{"compound": "intermetallic Ti4FeCo3", "space_group": "I4/mmm", "system": "I4/mmm ordering, 42% unlike pairs", "method": "BEEF-vdW", "DOS within ~0.4 eV of EF [states/eV per atom]": 0.902, "near-EF spin polarization [%]": 29.11, "maximum local spin moment [Bohr magnetons]": 0.856}
{"compound": "titanium vanadium lead sulfide (TiVPb2S8)", "space_group": "P-3m1", "method": "rVV10", "DOS within ~0.4 eV of EF [states/eV per atom]": 0.457, "near-EF spin polarization [%]": 46.95, "isotropic shear modulus μ (Hill approximation) [GPa]": 14.33, "Hill Young's modulus EH [GPa]": 38.31, "C11 [GPa]": 96.65, "C12 [GPa]": 38.41}
{"compound": "NbSe2", "space_group": "P63/mmc", "system": "-3% uniaxial strain along [1-100]", "method": "vdW-DF-cx", "DOS within ~0.4 eV of EF [states/eV per atom]": 0.611}
{"compound": "zirconium titanium selenide (ZrTi4Se10)", "space_group": "P-3m1", "system": "under 3 GPa pressure", "method": "DFT (LDA)", "DOS within ~0.4 eV of EF [states/eV per atom]": 0.376}
{"compound": "plutonium boride (PuB12)", "space_group": "Fm-3m", "system": "under uniaxial strain of +3% in the [001] direction", "method": "PBEsol+SOC", "DOS within ~0.4 eV of EF [states/eV per atom]": 0.271, "maximum local spin moment [Bohr magnetons]": 3.804, "maximum magnitude of the site-projected orbital moment [Bohr magnetons]": 1.528}
{"compound": "Pt2S2SeTe", "space_group": "P1", "system": "P1 ordering, 50% unlike pairs", "method": "r²SCAN+rVV10", "DOS within ~0.4 eV of EF [states/eV per atom]": 0.244}
{"compound": "zirconium niobium molybdenum sulfide (ZrNb2MoS8)", "space_group": "Imm2", "method": "GAM", "DOS within ~0.4 eV of EF [states/eV per atom]": 0.653}
{"compound": "V12Mo2SiGe", "space_group": "Fm-3", "method": "DFT-PBEsol", "DOS within ~0.4 eV of EF [states/eV per atom]": 0.972}